DFT results

Calculations on delafossite copper aluminum oxide in R-3m, No. 166 with r²SCAN yield a magnetic moment of 0.00 μB per atom. With r2SCAN+U, we obtain for TlFeO₃ in Pnma a magnetic moment of 0.00 μB per atom. With r²SCAN, we obtain for CaLaMgTaO<sub>6</sub> in Pc, No. 7 a magnetic moment of 0.00 μB per atom. Calculations on TlTeSe<sub>2</sub> in P-1, No. 2 with r2SCAN+rVV10 yield a magnetic moment of 0.00 μB per atom. Calculations on BaSi7N10 in Pc with r²SCAN yield a magnetic moment of 0.00 μB per atom. With r2SCAN+rVV10, we obtain for TeBrCl in P2<sub>1</sub>/c, No. 14 a magnetic moment of 0.00 μB per atom. With r2SCAN+rVV10, we obtain for Mg<sub>4</sub>TeSe<sub>3</sub> in R3m, No. 160 a magnetic moment of 0.00 μB per atom. Calculations on double perovskite Ca<sub>2</sub>InOsO<sub>6</sub> with r²SCAN yield a magnetic moment of 0.00 μB per atom. With r²SCAN, we obtain for Y10NiAl3 in P63/mmc (remark: the magnetic order is undecided) a magnetic moment of 0.16 μB per atom. With r²SCAN, we obtain for Fe<sub>4</sub>Si in I4/m, No. 87 a magnetic moment of 2.01 μB per atom. Calculations on YNiSn in P-62m with r²SCAN yield a magnetic moment of 0.00 μB per atom. Calculations on Ba<sub>3</sub>Sc<sub>2</sub>O<sub>6</sub> in I4/mmm, No. 139 with r²SCAN yield a magnetic moment of 0.00 μB per atom. With r²SCAN, we obtain for CeCrGe<sub>3</sub> in P6<sub>3</sub>/mmc, No. 194 a magnetic moment of 0.00 μB per atom. Calculations on TiIn in P4/mmm, No. 123 with r²SCAN yield a magnetic moment of 0.00 μB per atom. Calculations on Cu<sub>4</sub>Mo<sub>5</sub>O<sub>17</sub> in P-1, No. 2 with r²SCAN yield a magnetic moment of 0.00 μB per atom. Calculations on Co<sub>3</sub>GaSn<sub>2</sub> in P6/mmm, No. 191 with r²SCAN yield a magnetic moment of 0.00 μB per atom. Calculations on Ba<sub>3</sub>In<sub>2</sub>O<sub>6</sub> in I4/mmm, No. 139 with HSE yield a magnetic moment of 0.00 μB per atom. Calculations on Ti<sub>3</sub>MoGa<sub>2</sub> in P-3m1, No. 164 with r²SCAN yield a magnetic moment of 0.00 μB per atom. With r²SCAN, we obtain for Ti<sub>4</sub>TaC<sub>4</sub> in I4/m, No. 87 a magnetic moment of 0.00 μB per atom. With r²SCAN, we obtain for MnFe3Ge8 in P4/mmm a magnetic moment of 0.00 μB per atom. Calculations on NiAs-type RhBi with r²SCAN yield a magnetic moment of 0.00 μB per atom. Calculations on TiGeO4 in Cmmm with r²SCAN yield a magnetic moment of 0.00 μB per atom. With r²SCAN, we obtain for ErCo₂B₂ in I4/mmm (remark: 4f moments left out) a magnetic moment of 0.00 μB per atom. With r2SCAN+rVV10, we obtain for Y<sub>2</sub>NICl<sub>2</sub> in C2/m, No. 12 a magnetic moment of 0.00 μB per atom.